Computed values

t-zirconium oxide, +0.75% shear strain between [100] and [001]
functional: TASK
remark: doubtful
directionally averaged hole effective mass (harmonic mean): 1.572 m_e